Simulation summary

With DFT (r2SCAN), we obtain for In3N5Ti2 in R3m, no. 160 a density of 6.03 g/cm³, an energy above competing phases of 77 meV/atom, a cohesive energy of 4.82 eV/atom and a states at Fermi level of 0.22 per eV per atom.
With r2SCAN+rVV10, we obtain for AtCrPo in P2_1/m, no. 11 a density of 8.08 g/cm³ and an energy above competing phases of -13 meV/atom.